Simulation summary

We ran r²SCAN+D3(BJ) on ScSb3Se4Te2 (space group Pm) and found that its direction-averaged hole mass m<sub>h</sub> (harmonic mean) is 0.212 m_0. When barium strontium cadmium arsenide (BaSrCdAs<sub>2</sub>) (space group #36) is calculated with r²SCAN+D3(BJ)-ATM, the direction-averaged hole mass m<sub>h</sub> (harmonic mean) is 0.292 m_0. We ran r2SCAN on In<sub>4</sub>AlP<sub>3</sub>As<sub>2</sub> (space group #119) and found that its direction-averaged hole mass m<sub>h</sub> (harmonic mean) is 0.171 m_0. When thallium indium sulfide (Tl<sub>5</sub>InS<sub>4</sub>) (space group #12) is calculated with LDA, the direction-averaged hole mass m<sub>h</sub> (harmonic mean) is 0.555 m_0. When a sheet of ZrSn2S6 (space group P-31m) (2 layers) is calculated with LDA, the direction-averaged hole mass m<sub>h</sub> (harmonic mean) is 1.603 m_0. We ran HSE06 on LiZnCdGaSe<sub>4</sub> (space group #82) and found that its direction-averaged hole mass m<sub>h</sub> (harmonic mean) is 0.384 m_0 and its energy relative to the composition-weighted average of LiZn<sub>2</sub>GaSe<sub>4</sub> and LiCd<sub>2</sub>GaSe<sub>4</sub> in their I-42m forms is -0.352 meV/atom. When yttrium scandium gallium oxide (Y<sub>2</sub>ScGa<sub>3</sub>O<sub>9</sub>) (space group #173) is calculated with r2SCAN (remark: doubtful), the direction-averaged hole mass m<sub>h</sub> (harmonic mean) is 2.917 m_0. When SiGeC4N8 (space group P-43m) is calculated with r2SCAN (remark: doubtful), the direction-averaged hole mass m<sub>h</sub> (harmonic mean) is 1.056 m_0.